Calculated properties

formula, symmetry, method, SOC-induced band gap narrowing (HSE06) [eV]
orthorhombic Cu2GeTe3, "Imm2, No. 44", HSE06 with spin-orbit coupling, 0.00
orthorhombic BiSb2Se4, "Cmcm, No. 63", HSE06 with spin-orbit coupling, 0.00
hexagonal Bi3OTe3, "P6_3/m, No. 176", HSE06 with spin-orbit coupling, 0.00
tetragonal MgSnBi2, "I-42d, No. 122", HSE06 with spin-orbit coupling, 0.00
trigonal Bi3Te2Se, "P-3m1, No. 164", HSE06 with spin-orbit coupling, 0.00
monoclinic Ac3SnSe2, "C2/c, No. 15", HSE06 with spin-orbit coupling, 0.00
tetragonal KCd2Sb2, "P4/nmm, No. 129", HSE06 with spin-orbit coupling, 0.00
tetragonal SrNi2Sb2, "I4/mmm, No. 139", HSE06 with spin-orbit coupling, 0.00